First-principles data

1. Hf₂Se₇Sr₃ (No. 139): GGA-PBEsol computed band gap 0.00 eV